Relaxed structures from a DFT study of CN adsorbed on Al/Co-terminated CoAl(110) precovered with 6.6 Al(CH3) per nm²

They can include metastable forms and reference structures, such as a clean host or a free molecule. Learned potentials proposed many of the starting structures, and made any amorphous part.

A slab (Al38C7Co32H18N), relaxed in rev-vdW-DF2 with the first 32 atoms held:
96
Lattice="9.8332 0 0 -3.2777 9.2708 0 0 0 25" pbc="T T F"
Al 0 0 6
Co 2.458 0 6
Al 4.917 0 6
Co 7.375 0 6
Co -0.819 2.318 6
Al 1.639 2.318 6
Co 4.097 2.318 6
Al 6.555 2.318 6
Al -1.639 4.635 6
Co 0.819 4.635 6
Al 3.278 4.635 6
Co 5.736 4.635 6
Co -2.458 6.953 6
Al 0 6.953 6
Co 2.458 6.953 6
Al 4.917 6.953 6
Co 0.819 1.159 8.007
Al 3.278 1.159 8.007
Co 5.736 1.159 8.007
Al 8.194 1.159 8.007
Al 0 3.477 8.007
Co 2.458 3.477 8.007
Al 4.917 3.477 8.007
Co 7.375 3.477 8.007
Co -0.819 5.794 8.007
Al 1.639 5.794 8.007
Co 4.097 5.794 8.007
Al 6.555 5.794 8.007
Al -1.639 8.112 8.007
Co 0.819 8.112 8.007
Al 3.278 8.112 8.007
Co 5.736 8.112 8.007
Al 0.005 0.002 10.014
Al 4.916 0.002 10.012
Co 7.373 0.001 10.022
Co -0.822 2.323 10.019
Al 1.634 2.306 9.998
Co 4.116 2.312 10.014
Al 6.548 2.323 10.025
Co 0.805 4.635 10.002
Al 3.291 4.644 10.013
Co 5.737 4.623 10.018
Al 8.192 4.637 10.013
Al 0.007 6.943 10.02
Co -2.453 6.965 10.019
Co 2.448 6.97 10.021
Al 4.908 6.952 9.991
Co -0.816 9.257 10.025
Co 2.434 3.435 11.94
Al 3.274 1.166 11.98
Al 8.218 1.159 11.965
Al -0.011 3.488 12.023
Al 1.706 5.713 12
Co 4.145 5.82 12.007
Al 6.553 5.799 11.955
Al -1.602 8.101 12.028
Al 3.252 8.135 12.023
Co 0.821 1.152 12.12
Co 5.746 1.16 12.105
Al 4.847 3.495 12.116
Co 7.351 3.49 12.105
Co -0.819 5.789 12.101
Co 0.841 8.081 12.099
Co 5.739 8.081 12.09
C 4.812 7.283 13.446
Al 1.754 2.531 13.923
Al 4.801 0.063 13.976
Al 6.725 2.202 13.975
Al 8.005 4.768 13.979
Al 0.204 6.797 13.978
Al -3.229 9.229 13.973
N 4.006 6.79 14.206
C 7.413 5.145 15.83
C 4.349 0.391 15.878
C 7.238 1.867 15.861
C 1.677 2.806 15.873
H 6.336 4.921 15.915
C 0.667 6.424 15.864
C 6.658 8.854 15.901
H 1.742 6.629 15.997
H 3.33 0.042 16.102
H 7.223 0.792 16.097
H 4.401 1.461 16.129
H 8.251 2.245 16.066
H 0.494 5.368 16.112
H 7.549 6.208 16.073
H 0.656 3.086 16.182
H 2.349 3.632 16.16
H 5.905 8.1 16.178
H -2.182 8.456 16.172
H 1.958 1.914 16.449
H -0.059 0.482 16.511
H 6.555 2.371 16.562
H 7.944 4.56 16.594
H 0.104 7.03 16.589
H 1.757 9.126 16.551

A slab (Al38C7Co32H18N), relaxed in rev-vdW-DF2 with the first 32 atoms held:
96
Lattice="9.8332 0 0 -3.2777 9.2708 0 0 0 25" pbc="T T F"
Al 0 0 6
Co 2.458 0 6
Al 4.917 0 6
Co 7.375 0 6
Co -0.819 2.318 6
Al 1.639 2.318 6
Co 4.097 2.318 6
Al 6.555 2.318 6
Al -1.639 4.635 6
Co 0.819 4.635 6
Al 3.278 4.635 6
Co 5.736 4.635 6
Co -2.458 6.953 6
Al 0 6.953 6
Co 2.458 6.953 6
Al 4.917 6.953 6
Co 0.819 1.159 8.007
Al 3.278 1.159 8.007
Co 5.736 1.159 8.007
Al 8.194 1.159 8.007
Al 0 3.477 8.007
Co 2.458 3.477 8.007
Al 4.917 3.477 8.007
Co 7.375 3.477 8.007
Co -0.819 5.794 8.007
Al 1.639 5.794 8.007
Co 4.097 5.794 8.007
Al 6.555 5.794 8.007
Al -1.639 8.112 8.007
Co 0.819 8.112 8.007
Al 3.278 8.112 8.007
Co 5.736 8.112 8.007
Al 0.001 0 10.011
Co 2.468 0.008 10.028
Co -0.808 2.325 10.024
Al 1.628 2.325 9.976
Co 4.092 2.306 10.028
Al 6.55 2.305 9.993
Co 0.817 4.622 10.024
Al 3.278 4.635 10.011
Co 5.728 4.647 10.015
Al 8.192 4.637 9.986
Al 4.927 6.946 10.032
Al 0.011 6.963 9.993
Co 2.469 6.956 10.028
Co 7.361 6.957 10.014
Al 1.644 9.267 10.023
Co 4.098 9.259 10.028
Co 7.349 3.449 11.932
Co -0.802 5.828 11.931
Al 3.324 1.127 12.037
Co 0.82 1.186 12.014
Al 8.194 1.159 11.988
Co 2.433 3.467 12.015
Al 4.934 3.471 11.98
Al 1.638 5.795 11.988
Al -1.627 8.098 11.979
Al 3.269 8.118 12.021
Co 5.746 1.157 12.123
Al 6.629 5.742 12.104
Co 4.116 5.795 12.122
Co 0.825 8.103 12.123
Co 5.742 8.094 12.122
Al -0.141 3.576 12.191
C 2.116 1.981 13.397
N 1.076 2.715 13.451
Al 6.716 2.501 13.911
Al 3.321 4.56 13.93
Al -0.12 6.742 13.911
Al -3.191 9.254 13.93
Al 4.844 0.052 14.015
Al 4.851 7 13.997
C 0.5 0.398 15.807
C 7.018 2.751 15.843
C 3.069 4.041 15.809
C -0.262 6.373 15.843
H 1.517 0.814 15.869
H 2.981 2.946 15.875
C 4.678 0.175 15.98
H 7.922 3.365 15.986
H -0.527 5.313 15.984
C 4.626 7.157 15.963
H -0.19 1.166 16.193
H 2.133 4.468 16.207
H 4.72 1.223 16.312
H 6.175 3.284 16.314
H 3.655 6.758 16.294
H -1.057 6.98 16.308
H 4.695 8.203 16.298
H 0.446 9.021 16.324
H 7.152 1.805 16.389
H 0.668 6.574 16.395
H 3.891 4.372 16.46
H 5.412 6.59 16.491
H -2.844 8.793 16.468
H 2.21 8.904 16.493

A slab (Al38C7Co32H18N), relaxed in rev-vdW-DF2 with the first 32 atoms held:
96
Lattice="9.8332 0 0 -3.2777 9.2708 0 0 0 25" pbc="T T F"
Al 0 0 6
Co 2.458 0 6
Al 4.917 0 6
Co 7.375 0 6
Co -0.819 2.318 6
Al 1.639 2.318 6
Co 4.097 2.318 6
Al 6.555 2.318 6
Al -1.639 4.635 6
Co 0.819 4.635 6
Al 3.278 4.635 6
Co 5.736 4.635 6
Co -2.458 6.953 6
Al 0 6.953 6
Co 2.458 6.953 6
Al 4.917 6.953 6
Co 0.819 1.159 8.007
Al 3.278 1.159 8.007
Co 5.736 1.159 8.007
Al 8.194 1.159 8.007
Al 0 3.477 8.007
Co 2.458 3.477 8.007
Al 4.917 3.477 8.007
Co 7.375 3.477 8.007
Co -0.819 5.794 8.007
Al 1.639 5.794 8.007
Co 4.097 5.794 8.007
Al 6.555 5.794 8.007
Al -1.639 8.112 8.007
Co 0.819 8.112 8.007
Al 3.278 8.112 8.007
Co 5.736 8.112 8.007
Al 0.004 0.006 10.027
Al 4.917 0 10.017
Co 7.385 0.017 10.021
Al 1.626 2.299 10.005
Co 4.102 2.297 10.002
Al 6.548 2.325 10.027
Co 9.002 2.321 10.045
Al -1.639 4.636 10.016
Co 0.799 4.633 10.001
Al 3.28 4.638 9.999
Co 5.745 4.63 10.001
Al 0.009 6.948 10.026
Co -2.446 6.969 10.02
Co 2.45 6.961 10.002
Al 4.917 6.955 9.98
Co -0.813 9.26 10.046
Co 2.417 3.417 11.939
Al 6.557 5.808 11.945
Al 3.288 8.119 11.947
Al 3.298 1.15 12.04
Al 8.175 1.191 12.05
Al -0.014 3.493 12.042
Al 4.813 3.513 11.988
Al 1.709 5.708 11.986
Co 4.124 5.826 11.99
Co 0.809 1.144 12.131
Co 5.741 1.165 12.101
Co 7.327 3.515 12.136
Co -0.814 5.8 12.096
Al -1.603 8.104 12.053
Co 0.872 8.077 12.135
Co 5.721 8.091 12.1
C 4.985 7.098 13.458
Al 1.766 2.495 13.931
Al 6.29 2.49 13.991
Al 8.028 4.796 13.997
Al 0.253 6.755 13.989
Al 1.834 9.169 14
Al 6.535 9.251 13.985
N 4.432 6.361 14.241
H 5.034 3.909 15.665
H 1.994 6.023 15.668
C 5.496 2.912 15.755
C 0.899 6.131 15.753
C 1.831 2.572 15.898
C 7.6 5.354 15.85
H 6.509 5.479 15.916
C 2.442 8.963 15.875
C 6.336 9.016 15.926
H 4.709 2.195 16.023
H 0.479 5.149 16.011
H 2.909 7.971 15.967
H 6.474 0.445 16.149
H -1.768 6.317 16.107
H 5.714 8.138 16.149
H 2.436 3.429 16.23
H 2.273 1.656 16.323
H 0.824 2.674 16.333
H 9.145 0.629 16.387
H -2.52 8.884 16.417
H 6.215 2.944 16.588
H 7.909 4.627 16.617
H 0.686 6.813 16.588
H 1.629 9.03 16.614

A slab (Al38C7Co32H18N), relaxed in rev-vdW-DF2 with the first 32 atoms held:
96
Lattice="9.8332 0 0 -3.2777 9.2708 0 0 0 25" pbc="T T F"
Al 0 0 6
Co 2.458 0 6
Al 4.917 0 6
Co 7.375 0 6
Co -0.819 2.318 6
Al 1.639 2.318 6
Co 4.097 2.318 6
Al 6.555 2.318 6
Al -1.639 4.635 6
Co 0.819 4.635 6
Al 3.278 4.635 6
Co 5.736 4.635 6
Co -2.458 6.953 6
Al 0 6.953 6
Co 2.458 6.953 6
Al 4.917 6.953 6
Co 0.819 1.159 8.007
Al 3.278 1.159 8.007
Co 5.736 1.159 8.007
Al 8.194 1.159 8.007
Al 0 3.477 8.007
Co 2.458 3.477 8.007
Al 4.917 3.477 8.007
Co 7.375 3.477 8.007
Co -0.819 5.794 8.007
Al 1.639 5.794 8.007
Co 4.097 5.794 8.007
Al 6.555 5.794 8.007
Al -1.639 8.112 8.007
Co 0.819 8.112 8.007
Al 3.278 8.112 8.007
Co 5.736 8.112 8.007
Al 4.921 0 10.011
Co 7.378 0.015 10.028
Al 1.645 2.33 9.992
Co 4.102 2.332 10.029
Al 6.561 2.313 9.976
Co 9.001 2.31 10.028
Al -1.637 4.631 10.011
Co 0.819 4.642 10.029
Al 3.272 4.639 10.023
Co 5.724 4.626 10.029
Co -2.441 6.948 10.011
Al 4.907 6.943 9.992
Al -0.007 6.958 10.03
Co 2.452 6.952 10.029
Al -3.276 9.27 9.985
Co -0.808 9.256 10.011
Co 0.853 1.179 11.924
Co 5.728 8.074 11.924
Al 3.267 1.156 11.971
Co 5.764 1.176 12.016
Co 7.368 3.444 12.016
Al 0.001 3.463 11.997
Al 1.643 5.792 12.005
Al 6.555 5.806 11.971
Al 3.291 8.115 11.997
Co 2.449 3.473 12.128
Al 4.859 3.517 12.05
Co -0.823 5.806 12.123
Co 4.098 5.804 12.128
Co 0.808 8.111 12.123
Al -1.706 8.159 12.096
Al 8.348 1.05 12.234
C 7.04 1.975 13.428
N 6 2.711 13.416
Al 4.913 0.048 13.931
Al 1.517 2.091 13.909
Al 8.147 4.623 13.931
Al 5.093 7.143 13.909
Al 3.241 4.662 14.011
Al 0.049 6.918 13.997
C 5.131 0.639 15.794
C 1.355 1.738 15.841
H 5.101 1.74 15.819
H 6.601 3.901 15.815
C 7.656 4.219 15.792
C 5.384 7.405 15.841
H 0.927 0.734 15.989
C 3.205 4.685 15.987
C 0.213 6.803 15.971
H 6.2 8.131 15.985
H 6.117 0.338 16.184
H 8.251 3.373 16.175
H 0.679 2.458 16.332
H 0.138 5.767 16.331
H 1.17 7.212 16.328
H 4.489 7.815 16.337
H 2.321 1.784 16.365
H 4.036 4.075 16.382
H 2.272 4.265 16.387
H 3.321 5.7 16.392
H 5.653 6.474 16.361
H 4.359 0.249 16.471
H 7.783 5.068 16.476
H -0.594 7.381 16.454
